First-principles data

r2SCAN+rVV10 gives YMg3AsP2 [Pnma] a volume per atom of 22.5 Å³/atom.